We ran DFT-PBE on a C-on-N substitution (site 4 of 4) in Si2GeN4 in P2_1/m (1 in 16) and found that its calculated widest DOS gap near the Fermi level E_F is 2.282 eV and its calculated gap between the highest occupied and lowest unoccupied levels is 0.585 eV.